Relaxed structures from a DFT study of these cases:
- H2O adsorbed on a full inhibitor layer of ethanol (bound by EtOH + OH* → C2H5O* + H2O; 4.5 per nm²) on hydroxylated monoclinic ZrO2(-111), with 4.5 bridging OH per nm²
- the reaction C2H5O* + H2O → EtOH + OH* at a full inhibitor layer of ethanol (bound by EtOH + OH* → C2H5O* + H2O; 4.5 per nm²) on hydroxylated monoclinic ZrO2(-111), with 4.5 bridging OH per nm²

They can include metastable forms and reference structures, such as a clean host or a free molecule. Learned potentials proposed many of the starting structures, and made any amorphous part.

A slab (C12H38O79Zr36), relaxed in r2SCAN+rVV10 with the first 45 atoms held:
165
Lattice="11.9703 0 0 -4.9808 11.1149 0 0 0 30" pbc="T T F"
H 0.136 2.003 6.001
H 6.455 5.707 6.001
H 0.808 9.414 6
H 7.439 2.711 6.131
H 1.79 6.416 6.131
H -3.862 10.115 6.135
O -0.314 2.757 6.399
O 6.005 6.461 6.4
O 0.357 10.167 6.4
O 7.946 3.331 6.665
O 2.297 7.037 6.664
O -3.355 10.739 6.665
O 10.665 0.424 7.316
O 5.014 4.129 7.315
O -0.636 7.834 7.316
O 4.149 0.677 7.63
O 8.146 0.699 7.563
Zr 9.684 2.355 7.648
O -1.501 4.382 7.631
O 2.496 4.404 7.561
Zr 4.033 6.059 7.648
O -3.155 8.109 7.562
O 4.819 8.087 7.63
Zr -1.617 9.764 7.648
Zr 3.741 2.632 8.046
Zr -1.91 6.337 8.046
Zr 4.411 10.042 8.046
Zr 6.226 0.108 8.101
Zr 0.575 3.813 8.1
Zr 6.894 7.518 8.101
O 1.751 2.014 8.175
O 8.07 5.719 8.178
O 2.42 9.424 8.178
Zr 0.501 0.4 8.405
Zr 6.821 4.106 8.405
Zr 1.17 7.811 8.405
O 5.89 2.14 8.743
O 0.24 5.845 8.743
O 6.559 9.55 8.743
O -0.659 2.231 9.026
O 5.661 5.936 9.027
O 0.01 9.641 9.027
O 8.57 3.07 9.241
O 2.919 6.775 9.241
O -2.731 10.48 9.241
O 3.795 3.03 9.982
O -1.847 6.724 9.982
O 4.471 10.442 9.983
O 6.68 0.18 10.307
O 1.031 3.89 10.306
O 7.346 7.602 10.315
O 0.245 0.318 10.539
O 6.564 4.031 10.539
O 0.915 7.728 10.544
Zr 5.559 2.038 10.847
Zr -0.09 5.73 10.848
Zr 6.214 9.447 10.85
O 4.25 0.468 11.013
O -1.402 4.163 11.029
O 4.911 7.872 11.022
Zr -0.259 2.323 11.155
Zr 6.044 6.04 11.164
Zr 0.394 9.744 11.16
Zr 8.619 3.546 11.266
Zr 2.968 7.255 11.275
Zr -2.677 10.986 11.253
O -1.554 9.145 11.431
O 9.764 1.727 11.459
O 4.098 5.445 11.451
Zr 8.417 0.169 11.578
Zr 2.767 3.86 11.588
Zr -2.87 7.569 11.563
O 1.803 1.876 11.895
O 8.119 5.572 11.878
O 2.454 9.285 11.895
O 7.299 1.998 12.059
O 1.652 5.698 12.085
O -3.991 9.408 12.079
O 4.54 2.928 12.428
O -1.12 6.599 12.435
O 5.159 10.267 12.437
O -0.149 2.902 13.155
O 6.144 6.565 13.191
O 0.45 10.247 13.187
O -2.277 11.078 13.401
O 8.967 3.646 13.456
O 3.339 7.371 13.489
O 8.128 0.09 13.698
O 2.467 3.77 13.705
O -3.179 7.486 13.674
O 0.188 0.237 13.961
Zr 7.871 5.488 14.024
Zr 2.212 9.204 14.036
Zr 1.565 1.742 14.108
O 0.912 7.619 14.198
Zr -3.556 9.524 14.247
O 6.566 3.938 14.263
Zr 2.098 5.791 14.344
Zr 7.72 2.091 14.387
Zr 4.577 3.34 14.371
Zr -1.07 7.017 14.376
Zr 5.243 10.774 14.367
Zr -1.229 3.595 14.644
O 5.76 1.497 14.659
O 0.14 5.222 14.722
Zr -0.631 11.011 14.726
Zr 5.098 7.357 14.761
O 6.504 9 14.791
O 9.833 1.639 14.926
O 4.147 5.332 14.916
O -1.52 8.973 14.931
O 3.369 1.82 15.144
O -2.322 5.446 15.129
O 3.998 9.197 15.119
O 0.433 2.631 15.712
O 6.882 6.405 15.735
O 1.098 10.044 15.704
O -3.01 10.872 15.836
O 7.778 2.555 16.35
H 8.469 7.595 16.338
O 2.158 6.398 16.368
H 3.514 6.825 16.832
C 7.58 7.098 16.761
H 0.777 7.875 16.788
H 7.163 0.231 16.893
H 1.449 4.024 16.857
H 5.833 2.404 17.004
C 0.805 3.144 16.984
H 6.505 4.043 16.971
H 0.214 6.209 17
O 4.508 7.101 16.953
C 1.569 10.44 16.985
H -0.197 0.676 17.065
C 1.077 6.878 17.14
H 6.649 10.024 17.121
C 6.751 2.991 17.191
H 4.948 6.272 17.18
H 6.938 7.889 17.162
C -3.286 10.765 17.211
H -1.002 4.32 17.264
H 2.209 9.649 17.393
H 4.743 0.399 17.513
H 1.381 2.386 17.522
H 8.615 5.353 17.477
C -4.773 10.882 17.516
H -2.899 9.807 17.598
H 2.243 0.442 17.742
C -0.444 3.516 17.766
H -1.108 2.657 17.879
C 8.022 6.177 17.877
C 0.385 10.694 17.899
H -0.237 9.8 17.981
H 7.163 5.762 18.41
C 7.147 2.84 18.649
H 8.629 6.732 18.598
C 1.436 6.926 18.613
H 7.023 10.922 18.595
H -0.189 3.897 18.758
H 2.278 7.598 18.789
H 7.371 1.795 18.872
H 8.04 3.429 18.865
H 0.706 10.992 18.899
H 1.715 5.932 18.972
H 0.586 7.279 19.203
H 6.343 3.172 19.312

A slab (C12H38O79Zr36), relaxed in r2SCAN+rVV10 with the first 45 atoms held:
165
Lattice="11.9703 0 0 -4.9808 11.1149 0 0 0 30" pbc="T T F"
H 0.136 2.003 6.001
H 6.455 5.707 6.001
H 0.808 9.414 6
H 7.439 2.711 6.131
H 1.79 6.416 6.131
H -3.862 10.115 6.135
O -0.314 2.757 6.399
O 6.005 6.461 6.4
O 0.357 10.167 6.4
O 7.946 3.331 6.665
O 2.297 7.037 6.664
O -3.355 10.739 6.665
O 10.665 0.424 7.316
O 5.014 4.129 7.315
O -0.636 7.834 7.316
O 4.149 0.677 7.63
O 8.146 0.699 7.563
Zr 9.684 2.355 7.648
O -1.501 4.382 7.631
O 2.496 4.404 7.561
Zr 4.033 6.059 7.648
O -3.155 8.109 7.562
O 4.819 8.087 7.63
Zr -1.617 9.764 7.648
Zr 3.741 2.632 8.046
Zr -1.91 6.337 8.046
Zr 4.411 10.042 8.046
Zr 6.226 0.108 8.101
Zr 0.575 3.813 8.1
Zr 6.894 7.518 8.101
O 1.751 2.014 8.175
O 8.07 5.719 8.178
O 2.42 9.424 8.178
Zr 0.501 0.4 8.405
Zr 6.821 4.106 8.405
Zr 1.17 7.811 8.405
O 5.89 2.14 8.743
O 0.24 5.845 8.743
O 6.559 9.55 8.743
O -0.659 2.231 9.026
O 5.661 5.936 9.027
O 0.01 9.641 9.027
O 8.57 3.07 9.241
O 2.919 6.775 9.241
O -2.731 10.48 9.241
O 3.794 3.031 9.983
O -1.847 6.722 9.982
O 4.471 10.441 9.982
O 6.678 0.18 10.307
O 1.032 3.89 10.307
O 7.346 7.602 10.313
O 0.245 0.318 10.539
O 6.564 4.03 10.538
O 0.915 7.728 10.544
Zr 5.557 2.04 10.849
Zr -0.089 5.731 10.849
Zr 6.214 9.445 10.85
O 4.25 0.469 11.019
O -1.401 4.163 11.034
O 4.911 7.871 11.02
Zr -0.257 2.323 11.155
Zr 6.046 6.038 11.159
Zr 0.393 9.744 11.16
Zr 8.619 3.544 11.266
Zr 2.968 7.255 11.275
Zr -2.678 10.985 11.255
O -1.556 9.146 11.428
O 9.765 1.725 11.458
O 4.098 5.447 11.452
Zr 8.416 0.169 11.576
Zr 2.768 3.861 11.591
Zr -2.87 7.569 11.563
O 1.805 1.877 11.897
O 8.123 5.569 11.874
O 2.452 9.284 11.896
O 7.299 1.997 12.055
O 1.652 5.7 12.086
O -3.992 9.407 12.08
O 4.541 2.933 12.433
O -1.114 6.609 12.435
O 5.156 10.262 12.436
O -0.149 2.895 13.156
O 6.145 6.557 13.181
O 0.446 10.234 13.192
O -2.28 11.076 13.403
O 8.966 3.642 13.457
O 3.336 7.38 13.495
O 8.125 0.088 13.693
O 2.472 3.774 13.71
O -3.18 7.483 13.672
O 0.187 0.233 13.959
Zr 7.872 5.485 14.023
Zr 2.209 9.207 14.038
Zr 1.563 1.741 14.111
O 0.917 7.617 14.234
Zr -3.564 9.519 14.25
O 6.565 3.933 14.261
Zr 7.715 2.087 14.388
Zr 4.576 3.342 14.378
Zr 2.093 5.789 14.354
Zr -1.074 7.015 14.38
Zr 5.242 10.775 14.363
O 5.751 1.493 14.645
Zr -1.232 3.593 14.642
O 0.132 5.215 14.704
Zr -0.64 11.009 14.726
Zr 5.101 7.324 14.754
O 6.496 8.998 14.796
O 9.829 1.635 14.928
O 4.15 5.35 14.925
O -1.527 8.971 14.935
O 3.366 1.82 15.146
O -2.325 5.445 15.131
O 3.991 9.213 15.144
O 0.428 2.626 15.711
O 6.876 6.403 15.709
O 1.093 10.045 15.711
O -3.015 10.872 15.836
O 7.754 2.527 16.352
O 2.128 6.299 16.393
H 8.437 7.583 16.38
H 3.51 6.785 16.846
C 7.538 7.073 16.77
H 0.79 7.811 16.829
H 7.146 0.207 16.937
H 1.413 4.003 16.899
O 4.412 7.27 16.95
H 5.804 2.376 16.99
C 0.767 3.122 16.999
H 6.472 4.016 16.961
H 0.169 6.161 16.991
C 1.527 10.431 17.003
H -0.214 0.657 17.056
H 4.155 8.197 17.058
H 6.652 10.003 17.109
C 6.718 2.967 17.184
C 1.054 6.795 17.16
H 6.881 7.85 17.17
C -3.294 10.761 17.21
H -1.051 4.293 17.253
H 2.13 9.623 17.44
H 4.705 0.42 17.477
H 1.329 2.358 17.543
H 8.553 5.318 17.487
C -4.784 10.868 17.51
H -2.905 9.804 17.596
H 2.227 0.441 17.745
H -1.171 2.62 17.835
C -0.504 3.481 17.753
C 7.943 6.131 17.881
H -0.318 9.819 17.943
C 0.32 10.704 17.881
H 7.059 5.711 18.364
C 7.1 2.818 18.646
H 8.523 6.673 18.634
C 1.386 6.794 18.641
H 7.008 10.906 18.588
H -0.277 3.846 18.757
H 7.32 1.773 18.875
H 7.993 3.406 18.868
H 2.238 7.444 18.856
H 0.614 10.998 18.89
H 1.643 5.786 18.974
H 0.533 7.146 19.225
H 6.291 3.156 19.298

A slab (C12H36O78Zr36), relaxed in r2SCAN+rVV10 with the first 45 atoms held:
162
Lattice="11.9703 0 0 -4.9808 11.1149 0 0 0 30" pbc="T T F"
H 0.136 2.003 6.001
H 6.455 5.707 6.001
H 0.808 9.414 6
H 7.439 2.711 6.131
H 1.79 6.416 6.131
H -3.862 10.115 6.135
O -0.314 2.757 6.399
O 6.005 6.461 6.4
O 0.357 10.167 6.4
O 7.946 3.331 6.665
O 2.297 7.037 6.664
O -3.355 10.739 6.665
O 10.665 0.424 7.316
O 5.014 4.129 7.315
O -0.636 7.834 7.316
O 4.149 0.677 7.63
O 8.146 0.699 7.563
Zr 9.684 2.355 7.648
O -1.501 4.382 7.631
O 2.496 4.404 7.561
Zr 4.033 6.059 7.648
O -3.155 8.109 7.562
O 4.819 8.087 7.63
Zr -1.617 9.764 7.648
Zr 3.741 2.632 8.046
Zr -1.91 6.337 8.046
Zr 4.411 10.042 8.046
Zr 6.226 0.108 8.101
Zr 0.575 3.813 8.1
Zr 6.894 7.518 8.101
O 1.751 2.014 8.175
O 8.07 5.719 8.178
O 2.42 9.424 8.178
Zr 0.501 0.4 8.405
Zr 6.821 4.106 8.405
Zr 1.17 7.811 8.405
O 5.89 2.14 8.743
O 0.24 5.845 8.743
O 6.559 9.55 8.743
O -0.659 2.231 9.026
O 5.661 5.936 9.027
O 0.01 9.641 9.027
O 8.57 3.07 9.241
O 2.919 6.775 9.241
O -2.731 10.48 9.241
O 3.797 3.039 9.983
O -1.848 6.728 9.982
O 4.474 10.448 9.985
O 6.682 0.183 10.309
O 1.03 3.886 10.305
O 7.35 7.604 10.308
O 0.247 0.32 10.542
O 6.565 4.028 10.537
O 0.913 7.733 10.543
Zr 5.557 2.039 10.848
Zr -0.09 5.731 10.85
Zr 6.215 9.443 10.85
O 4.249 0.471 11.003
O -1.404 4.162 11.026
O 4.905 7.874 10.993
Zr 6.044 6.038 11.135
Zr -0.258 2.326 11.161
Zr 0.394 9.748 11.163
Zr 8.622 3.545 11.266
Zr 2.961 7.259 11.271
Zr -2.677 10.991 11.257
O -1.553 9.149 11.437
O 9.766 1.724 11.466
O 4.108 5.447 11.463
Zr 8.42 0.163 11.584
Zr 2.765 3.866 11.595
Zr -2.868 7.573 11.564
O 1.804 1.886 11.902
O 8.113 5.574 11.877
O 2.45 9.291 11.897
O 7.304 1.993 12.064
O 1.648 5.697 12.068
O -3.99 9.408 12.082
O 4.533 2.914 12.433
O -1.126 6.598 12.439
O 5.16 10.248 12.449
O 6.166 6.655 13.141
O -0.145 2.91 13.165
O 0.455 10.27 13.189
O -2.269 11.088 13.396
O 8.991 3.658 13.45
O 3.325 7.374 13.453
O 8.134 0.08 13.714
O 2.489 3.795 13.722
O -3.174 7.49 13.68
O 0.194 0.239 13.965
Zr 7.895 5.496 14.022
Zr 2.214 9.207 14.043
Zr 1.572 1.752 14.114
O 6.57 3.952 14.165
O 0.901 7.639 14.19
Zr -3.553 9.531 14.252
Zr 7.732 2.103 14.369
Zr 4.592 3.36 14.369
Zr 2.092 5.816 14.375
Zr -1.075 7.024 14.385
Zr 5.256 10.76 14.378
O 5.779 1.529 14.702
Zr -1.227 3.598 14.661
O 0.124 5.235 14.73
Zr 5.095 7.312 14.665
Zr -0.63 11.026 14.731
O 6.528 9.007 14.838
O 9.842 1.627 14.918
O 4.205 5.383 14.91
O -1.524 8.982 14.941
O 3.384 1.835 15.134
O -2.339 5.456 15.149
O 4.014 9.15 15.135
O 0.442 2.634 15.72
O 6.795 6.373 15.683
O 1.105 10.065 15.711
O -2.972 10.903 15.821
O 7.853 2.708 16.291
O 2.199 6.397 16.305
H 7.221 0.314 16.783
H 1.466 4.038 16.846
H 6.522 4.198 16.795
H 7.928 7.726 16.762
H 0.872 7.889 16.814
C 7.302 6.833 16.922
C 1.631 10.529 16.946
C 0.828 3.156 16.985
H 5.987 2.545 17.136
C 6.867 3.212 17.146
H -0.132 0.616 17.161
H 0.334 6.237 17.155
C 1.216 6.903 17.163
H 6.798 9.958 17.185
C -3.176 10.786 17.209
H -0.984 4.321 17.282
H 7.946 6.061 17.355
H 5.529 7.967 17.439
H 2.285 9.758 17.368
H 4.83 0.517 17.489
H 1.414 2.402 17.519
H -2.727 9.846 17.572
C -4.65 10.833 17.579
H 2.341 0.488 17.713
C -0.411 3.526 17.781
H -1.068 2.662 17.912
C 6.152 7.163 17.854
C 0.493 10.842 17.898
H 5.522 6.285 18.008
H -0.118 9.953 18.074
C 7.394 3.324 18.566
H 8.266 3.982 18.595
C 1.746 7.012 18.582
H 2.618 7.669 18.61
H -4.78 10.848 18.664
H -0.144 3.917 18.765
H 6.515 7.512 18.823
H 5.846 0.093 18.857
H 7.701 2.344 18.935
H 2.054 6.03 18.949
H 6.631 3.728 19.237
H 0.985 7.414 19.256

A slab (C10H32O78Zr36), relaxed in r2SCAN+rVV10 with the first 45 atoms held:
156
Lattice="11.9703 0 0 -4.9808 11.1149 0 0 0 30" pbc="T T F"
H 0.136 2.003 6.001
H 6.455 5.707 6.001
H 0.808 9.414 6
H 7.439 2.711 6.131
H 1.79 6.416 6.131
H -3.862 10.115 6.135
O -0.314 2.757 6.399
O 6.005 6.461 6.4
O 0.357 10.167 6.4
O 7.946 3.331 6.665
O 2.297 7.037 6.664
O -3.355 10.739 6.665
O 10.665 0.424 7.316
O 5.014 4.129 7.315
O -0.636 7.834 7.316
O 4.149 0.677 7.63
O 8.146 0.699 7.563
Zr 9.684 2.355 7.648
O -1.501 4.382 7.631
O 2.496 4.404 7.561
Zr 4.033 6.059 7.648
O -3.155 8.109 7.562
O 4.819 8.087 7.63
Zr -1.617 9.764 7.648
Zr 3.741 2.632 8.046
Zr -1.91 6.337 8.046
Zr 4.411 10.042 8.046
Zr 6.226 0.108 8.101
Zr 0.575 3.813 8.1
Zr 6.894 7.518 8.101
O 1.751 2.014 8.175
O 8.07 5.719 8.178
O 2.42 9.424 8.178
Zr 0.501 0.4 8.405
Zr 6.821 4.106 8.405
Zr 1.17 7.811 8.405
O 5.89 2.14 8.743
O 0.24 5.845 8.743
O 6.559 9.55 8.743
O -0.659 2.231 9.026
O 5.661 5.936 9.027
O 0.01 9.641 9.027
O 8.57 3.07 9.241
O 2.919 6.775 9.241
O -2.731 10.48 9.241
O 3.798 3.046 9.985
O -1.845 6.734 9.986
O 4.477 10.462 9.977
O 6.682 0.186 10.302
O 1.029 3.889 10.307
O 7.351 7.601 10.305
O 0.248 0.321 10.54
O 6.569 4.033 10.537
O 0.912 7.728 10.541
Zr 5.554 2.043 10.849
Zr 6.216 9.442 10.847
Zr -0.094 5.73 10.857
O 4.248 0.473 10.995
O -1.408 4.166 11.017
O 4.903 7.869 10.979
Zr 6.044 6.04 11.135
Zr 0.397 9.744 11.136
Zr -0.255 2.323 11.167
Zr 8.623 3.551 11.265
Zr 2.963 7.252 11.268
Zr -2.681 10.996 11.262
O -1.544 9.154 11.447
O 9.77 1.727 11.484
O 4.11 5.445 11.469
Zr 8.417 0.165 11.572
Zr 2.76 3.863 11.604
Zr -2.867 7.58 11.57
O 1.813 1.893 11.897
O 8.118 5.585 11.885
O 2.453 9.286 11.882
O 7.306 2 12.06
O 1.647 5.693 12.075
O -3.99 9.402 12.069
O 4.533 2.912 12.444
O 5.123 10.215 12.428
O -1.125 6.609 12.46
O -0.118 2.975 13.148
O 6.173 6.676 13.137
O 0.493 10.298 13.153
O -2.264 11.093 13.394
O 9.002 3.674 13.457
O 3.315 7.371 13.453
O 8.146 0.093 13.709
O 2.489 3.782 13.747
O -3.158 7.53 13.697
O 0.162 0.271 13.78
Zr 7.894 5.515 14.027
Zr 2.237 9.204 14.03
Zr 1.561 1.744 14.12
O 6.573 3.967 14.158
O 0.886 7.669 14.203
Zr -3.574 9.58 14.254
Zr 5.263 10.773 14.341
Zr 7.759 2.12 14.364
Zr 4.594 3.354 14.38
Zr 2.088 5.815 14.388
Zr -1.087 7.067 14.402
Zr -1.211 3.632 14.648
O 5.808 1.546 14.691
O 0.113 5.267 14.722
Zr 5.093 7.324 14.66
Zr -0.554 11.04 14.667
O 6.501 9.04 14.81
O 9.865 1.638 14.924
O 4.211 5.385 14.902
O -1.579 9.093 15.017
O 3.399 1.774 15.125
O -2.339 5.491 15.15
O 4.011 9.154 15.123
O 0.394 2.633 15.741
O 6.796 6.403 15.677
O 1.13 10.077 15.695
O -3.455 11.051 15.811
H 0.151 1.91 16.329
O 7.848 2.725 16.286
O 2.194 6.39 16.305
H 7.278 0.326 16.734
H 6.496 4.202 16.774
H 7.935 7.73 16.781
H 0.776 7.792 16.823
C 7.285 6.853 16.928
C 1.717 10.525 16.912
H 5.964 2.54 17.086
C 6.839 3.215 17.123
C 1.215 6.849 17.194
C -3.052 11.02 17.16
H 0.399 6.11 17.256
H 2.411 9.757 17.268
H -2.326 10.208 17.32
H 2.431 0.851 17.405
H 7.9 6.066 17.376
H 5.541 8.044 17.41
H 4.939 0.461 17.605
C 6.119 7.21 17.83
H 7.214 9.876 17.821
H 5.452 6.352 17.948
C 0.643 10.79 17.946
H 0.004 0.507 17.963
H 0.063 9.886 18.141
C -4.25 10.81 18.072
H 2.619 7.797 18.529
C 7.327 3.316 18.557
H 8.189 3.984 18.618
C 1.806 7.069 18.575
H 6.461 7.525 18.818
H 6.063 0.02 18.885
H 7.635 2.335 18.924
H 2.212 6.134 18.966
H -3.947 10.773 19.121
H 6.54 3.702 19.21
H 1.049 7.437 19.272
